Crystal  Space group  Case  Functional  Result  observed
ordered BaMg2Sb1.5As0.5  Cm  -  DFT-PBEsol  crystallographic density D_x 4.447 g/cc; mean NN distance 2.919 Å; unit cell dimension a 17.87 Å; b lattice parameter 4.689 Å; lattice parameter c 8.119 Å; ∠(a, c) of the conventional cell 117.0 degrees  -
zinc-blende ZnS  F-43m  +1.6% equibiaxial strain in (001)  DFT-PBEsol  crystallographic density D_x 4.176 g/cc; mean NN distance 2.327 Å; shortest S–neighbor distance in the first coordination shell 2.327 Å; distance from S to its farthest first-shell neighbor 2.327 Å  unstrained ZnS (zincblende, F-43m): density 4.102 g/cm³ (298 K, given as specific gravity)